Computed values

trigonal AsFIr [#156], at a pressure of 2 GPa
functional: DFT-PBEsol
mean density of states in a window of roughly ±0.2 eV centred on E$_F$: 0.968 states/eV per atom
mean Fermi speed: 2.237 10⁵ m/s

In2GaAl3N6 [Cm], +1.2% uniaxial strain along [100]
functional: DFT-PBEsol
elastic strain energy: 1.223 meV/atom
uniaxial stress (tension positive): 2.778 GPa

monoclinic Al$_2$CuRh [#10], using the NiCuAl$_2$ cell parameters
functional: revPBE
mean density of states in a window of roughly ±0.2 eV centred on E$_F$: 0.327 states/eV per atom
mean Fermi speed: 7.145 10⁵ m/s

monoclinic C$_2$Mo$_3$V [#7], +2% biaxial strain parallel to (001), zero out-of-plane strain
functional: PET-OMAD-S (machine-learned potential)
elastic strain energy: 17.78 meV/atom
average in-plane stress (σ$_{xx}$ + σ$_{yy}$)/2 (tensile > 0): 11.52 GPa

Zr2NbV2Re [C2/m], +1.5% biaxial strain in the (010) plane
functional: PET-MAD-S 1.6 (machine-learned potential)
mean atomic volume: 18.0 Å3/atom

hexagonal N$_6$Nb$_5$ [#193]
functional: LAK
remark: doubtful
mean density of states in a window of roughly ±0.4 eV centred on E$_F$: 0.277 states/eV per atom

GaAlSb2 [P-4m2]
functional: HSE06@PBE
calculated electronic band gap: 0.87 eV

cubic Al$_3$Co [#221], -3% strain applied along the [111] axis
functional: DFT-PBEsol
lowest zone-center optical phonon frequency (negative if imaginary): 141.1 1/cm

monoclinic MoW$_2$Zr [#10], sheared by +4.5% between the [001] and [010] axes
functional: RPBE
mean density of states in a window of roughly ±0.2 eV centred on E$_F$: 0.821 states/eV per atom
mean Fermi speed: 4.717 10⁵ m/s
elastic strain energy: 8.166 meV/atom
shearing stress: 3.296 GPa

monoclinic Si$_2$Sn [#12]
functional: rSCAN
calculated electronic band gap: 0.44 eV

monoclinic HfO2 [P21/c], +4.5% biaxial strain in the (001) plane
functional: DFT-PBEsol
average in-plane stress (σ$_{xx}$ + σ$_{yy}$)/2 (tensile > 0): 17.06 GPa

GeC [R-3m]
functional: DFT (LDA)
mean atomic volume: 12.0 Å3/atom